Simulation summary

Within GGA-PBEsol, cubic Ru3IrGa4 (Im-3m, #229) is found to have a density of states within about 0.4 eV of the Fermi level of 0.687 states/eV per atom, a shear modulus (Hill average) of 101.1 GPa, a Young's modulus (Hill average) of 265.0 GPa, a highest zone-centre vibration of the computed cell of 262.6 cm⁻¹, a Poisson's ratio (Hill average) of 0.310 and a longitudinal speed of sound in a polycrystal of 5.547 km/s.
Within r2SCAN+rVV10+SOC, VMo2TaS8 (Pmm2) (+3% shear strain between [010] and [100]) is found to have a density of states within about 0.4 eV of the Fermi level of 0.463 states/eV per atom.
Within HSE, Sn4Pb (I4/m) (remark: doubtful) is found to have a density of states within about 0.4 eV of the Fermi level of 0.411 states/eV per atom.
orthorhombic ScHfRu2 (Immm, #71) was studied in r2SCAN+rVV10, where its density of states within about 0.4 eV of the Fermi level equals 0.495 states/eV per atom.
monoclinic CdHgSn2Se2 (Pm, #6) was studied in GGA-PBEsol, where its density of states within about 0.4 eV of the Fermi level equals 0.309 states/eV per atom, its highest zone-centre vibration of the computed cell equals 153.6 cm⁻¹ and its energy of mixing from HgSnSe and CdSnSe in the P3m1 structure equals 1.464 meV/atom.
Within LDA, tetragonal Mn2FeOsSi8 (I4/mmm, #139) is found to have a density of states within about 0.4 eV of the Fermi level of 0.453 states/eV per atom.
tetragonal Sc6In4AlGa (I4/mmm, #139) was studied in rMS-RPBEl, where its density of states within about 0.4 eV of the Fermi level equals 0.816 states/eV per atom.
Within MS-B86bl, TiMoSiC3 (P3m1) is found to have a density of states within about 0.4 eV of the Fermi level of 0.179 states/eV per atom.
Within rVV10, monoclinic SnHfV2S8 (P2/m, #10) is found to have a density of states within about 0.4 eV of the Fermi level of 0.534 states/eV per atom, a spin polarisation near the Fermi level of 66.73 %, a shear modulus (Hill average) of 24.54 GPa, a Young's modulus (Hill average) of 61.68 GPa, a largest spin moment on one atom of 1.095 μB and a Poisson's ratio (Hill average) of 0.257.
tetragonal PtAu (P4/mmm, #123) (m/n superlattice, m = 3, n = 3) was studied in HSEsol, where its density of states within about 0.4 eV of the Fermi level equals 0.652 states/eV per atom.
Within HSE, AlGa2B6 (R-3m) is found to have a density of states within about 0.4 eV of the Fermi level of 0.122 states/eV per atom, a shear modulus (Hill average) of 82.76 GPa, a Young's modulus (Hill average) of 214.5 GPa, an energy of mixing from AlB2 and GaB2 in the P6/mmm structure of 13.19 meV/atom and a Poisson's ratio (Hill average) of 0.296.
In the lab, CoPd3 (phase not stated) shows an ordered moment of 2 μB (for Co, neutron diffraction). L12-ordered CoPd3 was studied in HSE, where its density of states within about 0.4 eV of the Fermi level equals 0.531 states/eV per atom, its spin polarisation near the Fermi level equals -49.52 %, its highest zone-centre vibration of the computed cell equals 244.9 cm⁻¹ and its largest spin moment on one atom equals 2.620 μB.
Within r²SCAN, hexagonal vanadium disilicide is found to have a density of states within about 0.4 eV of the Fermi level of 0.442 states/eV per atom and a highest zone-centre vibration of the computed cell of 428.4 cm⁻¹.
tetragonal MnFe2Al3 (P4/mmm, #123) was studied in r²SCAN, where its density of states within about 0.4 eV of the Fermi level equals 0.756 states/eV per atom, its spin polarisation near the Fermi level equals -53.06 % and its largest spin moment on one atom equals 3.118 μB.
Within r2SCAN+SOC, monoclinic Zr3Ti6CN2 (C2/m, #12) is found to have a density of states within about 0.4 eV of the Fermi level of 0.653 states/eV per atom.
Within GGA-PBEsol, monoclinic CuAg2O (C2/m, #12) is found to have a density of states within about 0.4 eV of the Fermi level of 0.302 states/eV per atom, a shear modulus (Hill average) of 34.14 GPa, a Young's modulus (Hill average) of 94.02 GPa, a highest zone-centre vibration of the computed cell of 425.8 cm⁻¹, an energy of mixing from Ag3O and Cu3O in the P-31m structure of 8.124 meV/atom and a Poisson's ratio (Hill average) of 0.377.
Within WC, Pd9Mg2Cd (P-3m1) is found to have a density of states within about 0.4 eV of the Fermi level of 0.857 states/eV per atom.
tetragonal Ca10CuAg (I4/mmm, #139) (+2.4% equibiaxial strain in (110)) was studied in HISS, where its density of states within about 0.4 eV of the Fermi level equals 0.793 states/eV per atom, its energy relative to the unstrained cell equals 6.170 meV/atom and its mean in-plane stress, positive in tension equals 0.996 GPa.
Os2AlInO8 (P-1) was studied in optPBE-vdW, where its density of states within about 0.4 eV of the Fermi level equals 0.529 states/eV per atom, its spin polarisation near the Fermi level equals -7.50 %, its largest spin moment on one atom equals 0.886 μB and its energy of mixing from OsAlO4 and OsInO4 in the P21/c structure equals 19.20 meV/atom.
Within HSE, tetragonal Ni2AuSn (I4/mmm, #139) is found to have a density of states within about 0.4 eV of the Fermi level of 0.352 states/eV per atom.
Ca4TaNbP6 (C2) was studied in GGA-PBEsol, where its density of states within about 0.4 eV of the Fermi level equals 0.180 states/eV per atom.
Within r²SCAN, monoclinic LuVS4 (C2/c, #15) is found to have a density of states within about 0.4 eV of the Fermi level of 0.223 states/eV per atom.
monoclinic Fe2Ga2Si (C2/m, #12) was studied in HSE, where its density of states within about 0.4 eV of the Fermi level equals 0.513 states/eV per atom.
Within rev-vdW-DF2, tetragonal Sc2BiGaO (P4/mmm, #123) is found to have a density of states within about 0.4 eV of the Fermi level of 0.679 states/eV per atom.